Simulation summary

tetragonal CuRh3Sc4 (space group P4/mmm) by r2SCAN → elongation of the equilibrium shape 1, flatness of the equilibrium shape 1.07, mean surface energy of the equilibrium shape 1.67 J/m², formation energy of a 5 nm particle -0.647 eV per atom, sphericity of the equilibrium shape 0.94
orthorhombic Co5InSc12 (space group Immm) by r2SCAN → elongation of the equilibrium shape 1.01, flatness of the equilibrium shape 1.113, share of the equilibrium shape on its main form of face 15 %, mean surface energy of the equilibrium shape 1.44 J/m², formation energy of a 5 nm particle -0.025 eV per atom, sphericity of the equilibrium shape 0.97
layered LiMoO2 (space group R-3m) by r²SCAN+rVV10 → elongation of the equilibrium shape 1
Y2ScNi (space group Pnma) by r2SCAN → elongation of the equilibrium shape 1.01, flatness of the equilibrium shape 1.01, share of the equilibrium shape on its main form of face 18 %, mean surface energy of the equilibrium shape 1.21 J/m², formation energy of a 5 nm particle 0.030 eV per atom, sphericity of the equilibrium shape 0.97
tetragonal CdCu2Se4Si (space group I-42m) by r²SCAN+rVV10 → elongation of the equilibrium shape 1, flatness of the equilibrium shape 1.37, share of the equilibrium shape on its main form of face 36 %, mean surface energy of the equilibrium shape 0.58 J/m², formation energy of a 5 nm particle -0.358 eV per atom, sphericity of the equilibrium shape 0.94
triclinic lithium diselenide (space group P-1) by r²SCAN+rVV10 → elongation of the equilibrium shape 1.17, flatness of the equilibrium shape 1.32, share of the equilibrium shape on its main form of face 35 %, mean surface energy of the equilibrium shape 0.37 J/m², formation energy of a 5 nm particle -0.943 eV per atom, sphericity of the equilibrium shape 0.872
tetragonal Ge5La8S (space group I-4) by r2SCAN → elongation of the equilibrium shape 1.01, flatness of the equilibrium shape 1, mean surface energy of the equilibrium shape 0.89 J/m², formation energy of a 5 nm particle -0.926 eV per atom, sphericity of the equilibrium shape 0.97
NiPtSi2 (space group P21/m) by r2SCAN → elongation of the equilibrium shape 1.15, flatness of the equilibrium shape 1.08, share of the equilibrium shape on its main form of face 15.8 %, mean surface energy of the equilibrium shape 1.55 J/m², formation energy of a 5 nm particle -0.424 eV per atom, sphericity of the equilibrium shape 0.95
tetragonal SSc2 (space group P4/nmm) by r²SCAN+rVV10 → elongation of the equilibrium shape 1, flatness of the equilibrium shape 1.39, share of the equilibrium shape on its main form of face 51 %, mean surface energy of the equilibrium shape 0.959 J/m², formation energy of a 5 nm particle -1.243 eV per atom
cubic NNb3Zn2 (space group P4_132) by r2SCAN → elongation of the equilibrium shape 1, flatness of the equilibrium shape 1, mean surface energy of the equilibrium shape 2.47 J/m², formation energy of a 5 nm particle -0.406 eV per atom, sphericity of the equilibrium shape 0.98
Hf2B3 (space group Cmcm) by r2SCAN → elongation of the equilibrium shape 1.02, flatness of the equilibrium shape 1.28, share of the equilibrium shape on its main form of face 38.6 %, mean surface energy of the equilibrium shape 2.78 J/m², formation energy of a 5 nm particle -0.704 eV per atom, sphericity of the equilibrium shape 0.92
tetragonal GeSTh (space group I4/mmm) by r²SCAN+rVV10 → elongation of the equilibrium shape 1, flatness of the equilibrium shape 1.52, share of the equilibrium shape on its main form of face 39 %, mean surface energy of the equilibrium shape 1.099 J/m², formation energy of a 5 nm particle -1.408 eV per atom, sphericity of the equilibrium shape 0.89